First-principles data

## SrAuAl2Ge (I4mm)
r2SCAN results
density: 6.53 g/cm^3
E_coh: 3.89 eV per atom
N(E_F): 0.23 per eV per atom